## m-zirconium dioxide, N–N defect pair (N_{O}–N_{O}), charge +2, spin 1, on the O site with 3 Zr at a mean 2.09 Å and the O site with 3 Zr at a mean 2.09 Å, about C1 symmetry, nucleus: Zr with 6 O at 2.03 to 2.31 Å and 1 N at 2.35 Å, 3.13 Å from the atom with the most spin
r2SCAN on HSE06 geometries results
remark: the ground state is unsure; the isotropic part lacks core polarization; in a test radical the isotropic part was over 25% off the all-electron value
axial ⁹¹Zr hyperfine coupling b (A∥ = a + 2b): -3.63 MHz